Simulation summary

formula & symmetry & method & remark & top zone-centre optical mode [cm^-1] \\
\hline
Cs$_{2}$Pt$_{3}$Se$_{4}$ & #69 & r²SCAN+rVV10 & without LO-TO splitting & 239 \\
Ba$_{3}$CrN$_{3}$ & #176 & DFT (r2SCAN) & without LO-TO splitting & 844 \\
MgZnSi$_{2}$P$_{4}$ & #82 & DFT (r2SCAN) & without LO-TO splitting & 481 \\
InHfTaO$_{6}$ & #163 & DFT (r2SCAN) & without LO-TO splitting & 746 \\
CaMnTe$_{2}$ & #164 & r²SCAN+rVV10 & without LO-TO splitting & 232 \\
Ag$_{2}$ZnSnTe$_{4}$ & #82 & r²SCAN+rVV10 & without LO-TO splitting & 183 \\
Er3BeCrS7 & P63 & DFT (r2SCAN) & without LO-TO splitting & 546 \\
Cu2SiS3 & Cmc21 & DFT (r2SCAN) & without LO-TO splitting & 553 \\
GeNb$_{2}$O$_{6}$ & #146 & DFT (r2SCAN) & without LO-TO splitting & 959 \\
BaCrSn$_{2}$F$_{8}$ & #2 & r²SCAN+U+rVV10 & without LO-TO splitting & 502 \\
VFe$_{4}$AlSi$_{2}$ & #166 & DFT (r2SCAN) & without LO-TO splitting & 397 \\
Gd$_{3}$Cu$_{3}$Sb$_{4}$ & #220 & DFT (r2SCAN) & without LO-TO splitting & 198 \\